bare (10-10) face of GaN, surface N atom (bonded to 3 Ga, and to Al of the adsorbate; 0.1 Å above the adsorbate-free surface's top heavy atom) beside intact adsorbed AlMe3, coverage 1.01 per nm² by r2SCAN+rVV10 (remark: partly dissociated, with a bond stretched by over 18%; at best metastable, as a reacted form is lower) -> shortest N–Ga bond 1.88 Å, maximum bond distance r_max(N–Ga) 1.99 Å, bond length between surface N and adsorbate Al 1.89 Å